{"compound": "BaSrCdAs2", "space_group": "Cmc21", "system": "(110) surface, 8.7 Å film", "method": "CHGNet 0.3.0+D3(BJ) (machine-learned potential)", "E_surf [J m-2]": 0.66}
{"compound": "Co₂Ni₃Cu₂", "space_group": "I4mm", "system": "(100) slab, t_film = 6.1 Å", "method": "SOGGA", "remark": "doubtful: it includes the strain energy of another functional's geometry", "E_surf [J m-2]": 2.69}
{"compound": "In3SbTe2", "space_group": "P-3m1", "system": "(10-10) surface, 7.5 Å film", "method": "DFT (r2SCAN)", "E_surf [J m-2]": 0.33}
{"compound": "MgHfPtPd", "space_group": "F-43m", "system": "(110) slab, t_film = 6.8 Å", "method": "r2SCAN+SOC", "remark": "doubtful: it includes the strain energy of another functional's geometry", "E_surf [J m-2]": 1.48}
{"compound": "CoNiCu₄", "space_group": "Cm", "system": "(010) slab, t_film = 4.9 Å", "method": "MACE-MPA-0 (machine-learned potential)", "E_surf [J m-2]": 1.70}
{"compound": "MgVGe", "space_group": "P4/nmm", "system": "(100) slab, t_film = 9.5 Å", "method": "AM05", "remark": "doubtful: it includes the strain energy of another functional's geometry", "E_surf [J m-2]": 1.71}
{"compound": "TlHfSe2Cl", "space_group": "P21/m", "system": "(010) surface, 11.3 Å film", "method": "hybrid DFT (HSE06)", "E_surf [J m-2]": 0.27}
{"compound": "Pt₃Pd₂Zn₄", "space_group": "P-3m1", "system": "(11-20) slab, t_film = 8.5 Å", "method": "PET-MAD-S 1.6 (machine-learned potential)", "E_surf [J m-2]": 1.44}
{"compound": "ScTiPd₂", "space_group": "P4/mmm", "system": "(110) slab, t_film = 6.7 Å", "method": "DFT (PBEsol)", "E_surf [J m-2]": 1.43}
{"compound": "orthorhombic LaVO₃", "system": "(100) slab, t_film = 11.0 Å", "method": "DFT (r2SCAN)", "remark": "not the ground state", "E_surf [J m-2]": 1.39}
{"compound": "Rb₂ReI₆", "space_group": "Fm-3m", "system": "(111) slab, t_film = 13.0 Å", "method": "DFT (LDA)", "remark": "not the ground state; doubtful: it includes the strain energy of another functional's geometry", "E_surf [J m-2]": 0.09}
{"compound": "KCaBr₃", "space_group": "R-3", "system": "(11-20) slab, t_film = 7.6 Å", "method": "PET-OMat-S+D3(BJ) (machine-learned potential)", "E_surf [J m-2]": 0.27}
{"compound": "ordered Sr₀.₅Ca₀.₅F", "space_group": "R-3m", "system": "(10-10) slab, t_film = 11.8 Å", "method": "DFT (PBEsol)", "E_surf [J m-2]": 0.56}
{"compound": "Y5RhPd4", "space_group": "P4/mmm", "system": "(101) surface, 6.8 Å film", "method": "DFT (r2SCAN)", "E_surf [J m-2]": 1.43}
{"compound": "ScAuIn", "space_group": "P-62m", "system": "(10-10) slab, t_film = 11.0 Å", "method": "DFT (PBEsol)", "E_surf [J m-2]": 1.48}
{"compound": "MgCdZnSe₃", "space_group": "P3m1", "system": "(11-20) slab, t_film = 8.3 Å", "method": "hybrid DFT (HSE06)", "E_surf [J m-2]": 0.35}
{"compound": "Cs2PdH2", "space_group": "Pnnm", "system": "(001) surface, 10.8 Å film", "method": "DFT (LDA)", "remark": "doubtful: it includes the strain energy of another functional's geometry", "E_surf [J m-2]": 0.23}
{"compound": "MgNi₃", "space_group": "P6₃/mmc", "system": "(0001) slab, t_film = 8.2 Å", "method": "hybrid DFT (HSE06)", "remark": "doubtful: it includes the strain energy of another functional's geometry", "E_surf [J m-2]": 1.16}
{"compound": "ordered CdS₀.₇₅Te₀.₂₅", "space_group": "R3m", "system": "(11-20) slab, t_film = 10.6 Å", "method": "MACE-MPA-0 (machine-learned potential)", "E_surf [J m-2]": 0.21}
{"compound": "Ge₂SbTe₄", "space_group": "C2/m", "system": "(110) slab, t_film = 3.9 Å", "method": "DFT (r2SCAN)", "E_surf [J m-2]": 0.20}
{"compound": "Mg₃YCu₃", "space_group": "P6₃/m", "system": "(0001) slab, t_film = 8.7 Å", "method": "SOGGA", "remark": "doubtful: it includes the strain energy of another functional's geometry", "E_surf [J m-2]": 1.12}
{"compound": "WPd₃", "space_group": "Pmmn", "system": "(100) slab, t_film = 6.8 Å", "method": "DFT (PBEsol)", "E_surf [J m-2]": 2.19}
{"compound": "La₄AuBr₅", "space_group": "C2/m", "system": "(010) slab, t_film = 8.1 Å", "method": "vdW-DF2", "remark": "doubtful: it includes the strain energy of another functional's geometry", "E_surf [J m-2]": 0.56}
{"compound": "ZrCoSi", "space_group": "Pnma", "system": "(010) slab, t_film = 7.6 Å", "method": "SG4", "remark": "doubtful: it includes the strain energy of another functional's geometry", "E_surf [J m-2]": 2.77}
{"compound": "TiRh₅Ga₄", "space_group": "P4/mmm", "system": "(110) slab, t_film = 4.2 Å", "method": "HSE12s", "remark": "doubtful: it includes the strain energy of another functional's geometry", "E_surf [J m-2]": 1.78}
{"compound": "ZrTiPt2Si2", "space_group": "Pmc21", "system": "(010) surface, 22.3 Å film", "method": "rev-vdW-DF2", "remark": "doubtful: it includes the strain energy of another functional's geometry", "E_surf [J m-2]": 2.51}
{"compound": "Y₃NiAl₃Ge₂", "space_group": "P-62m", "system": "(10-10) slab, t_film = 11.9 Å", "method": "optB86b-vdW", "remark": "doubtful: it includes the strain energy of another functional's geometry", "E_surf [J m-2]": 1.32}
{"compound": "ordered Hf₀.₈Zr₀.₂Fe", "space_group": "P4/mmm", "system": "(110) slab, t_film = 8.8 Å", "method": "DFT (r2SCAN)", "remark": "doubtful: it includes the strain energy of another functional's geometry", "E_surf [J m-2]": 2.24}
{"compound": "SrCuIn3", "space_group": "I4mm", "system": "(100) surface, 9.0 Å film", "method": "optPBE-vdW", "remark": "doubtful: it includes the strain energy of another functional's geometry", "E_surf [J m-2]": 0.71}
{"compound": "LaIrSbO", "space_group": "P4/nmm", "system": "(100) slab, t_film = 10.5 Å", "method": "HSEsol+SOC", "remark": "doubtful: it includes the strain energy of another functional's geometry", "E_surf [J m-2]": 1.15}
{"compound": "FeCo₅Ni₂", "space_group": "I4/mmm", "system": "(100) slab, t_film = 3.5 Å", "method": "PBEsol+SOC", "remark": "doubtful: it includes the strain energy of another functional's geometry", "E_surf [J m-2]": 2.77}
{"compound": "V₄WRu", "space_group": "Cmmm", "system": "(100) slab, t_film = 4.2 Å", "method": "optB88-vdW", "remark": "doubtful: it includes the strain energy of another functional's geometry", "E_surf [J m-2]": 2.95}